Si(100)-(2×1) slab, one OH plus one H per dimer, every OH on the same row side, after Cl substitution of 3.4 OH per square nanometre, A = 1.18 nm² per surface cell
functional: r2SCAN+rVV10
mean Bader charge of added Cl bonded to 1 Si: -0.77 e
r(Cl-Si), average bond length for added Cl atoms bonded to 1 Si: 2.070 Å

a-SiO2 surface at a coverage of 4.1 Si-CH3 nm⁻², etch step (*O)2Si(CH3)2 + HF(g) + HF(g) → (*O)2SiF(CH3) + CH4(g) + HF(g) (HF replacing CH3, with a second HF as the proton's relay), Si site with initial bond lengths Si-O 1.64, 1.65 Å and Si-C 1.84, 1.85 Å, breaking the 1.85 Å bond, 1.45 nm² cell
functional: HSE06-D3(BJ)//r2SCAN+rVV10
remark: one patch of a glass that a learned potential made; one site of one small amorphous model
calculated electronic gap of the starting thin slab model, counting surface states: 6.96 eV
vacuum-referenced highest occupied eigenvalue of the slab prior to the step: -7.94 eV
vacuum-referenced lowest unoccupied eigenvalue of the slab prior to the step: -0.98 eV
calculated band gap of the thin slab at the transition state, including surface states: 7.38 eV

amorphous Si3N4, surface groups: 4.3 NH2/nm² + 4.3 NH/nm², reaction N-H* + Ru(tmm)(CO)3 → N-Ru(CO)3(tmm·H)* (Ru(tmm)(CO)3 = tricarbonyl(trimethylenemethane)ruthenium) at a full inhibitor layer of HCOOH (bound by HCOOH + NH2* → CHO2* + NH3; 4.3 per nm²), less one molecule per cell,, slab cell with a surface area of 1.16 nm²
functional: ωB97M-V//r2SCAN+rVV10
remark: not checked against measurements; its edge-sharing tetrahedra may be unusually reactive; one patch of a glass that a learned potential made; the slab has a lower form
reaction energy before product desorption, relative to the separated reactants: -0.16 eV

monoclinic (P21/c) Hf0.5Zr0.5O2 with La on 6.25% of the cation sites, Al on 6.25% of the cation sites and compensating vacancies on 3.12% of the O sites, stress-free, one quasi-random Hf14Zr14La2Al2O62 cell
functional: DFT-LDA
average low-frequency dielectric constant at constant strain: 20.0
smallest eigenvalue of the static ε_r tensor at zero strain change: 17.2
intermediate principal value of the clamped static dielectric tensor: 20.5
highest principal static relative permittivity at constant strain: 22.2